## bare Co(0001) substrate, ordered monolayer of the alcohol C4H10O (R-OH → RO* + ½ H2, R = butyl), 3.81 molecules per nm², 1 per cell
r²SCAN+rVV10 on rev-vdW-DF2 geometries results
remark: not checked against measurements
monolayer formation energy per molecule from the uncoated substrate and the vapor (negative values favorable): -1.30 eV
work function of the bare surface: 5.12 eV

## In-Ga-Zn oxide (amorphous, 1:1:2 metal atomic ratio), Ga atom (with a share of the trapped electrons; neighbours O at 1.87, 1.87, 2.16 and 2.34 Å; nearest metal Ga at 2.68 Å; 1.59 Å from the defect) at an O vacancy (charge 0; the missing O was bonded to 2 Ga and 1 Zn; nearest metals Ga at 1.6 Å, Ga at 1.6 Å, Zn at 2.4 Å, Zn at 3.2 Å and Zn at 3.6 Å)
HSE06 on r²SCAN geometries results
remark: such values missed their lab check; a learned potential made the glass
⁷¹Ga NMR quadrupolar coupling parameter C_Q: 29.5 MHz
EFG tensor asymmetry: 0.50

## initially bare CoSi2(111), ending in a Si-Co-Si trilayer, after adsorbing 12.8 H per nm², removal of one surface atom as SiH4(g), 1.10 nm² cell
rev-vdW-DF2//r²SCAN+rVV10 results
remark: not checked against measurements; an upper bound
removal energy at the easiest site found, with any ligands taken from the surface: 2.35 eV

## Cd + Te system (two neutral atoms in free space), lowest electronic state found, relative to the separate atoms
scalar-relativistic r²SCAN results
remark: not checked against measurements
E$_{int}$ at R = 0.8 Å: 705.4 eV
E$_{int}$ at R = 0.9 Å: 450.9 eV
E$_{int}$ at R = 1 Å: 286.7 eV
E$_{int}$ at R = 1.1 Å: 181.8 eV
E$_{int}$ at R = 1.2 Å: 115.9 eV
E$_{int}$ at R = 1.3 Å: 74.46 eV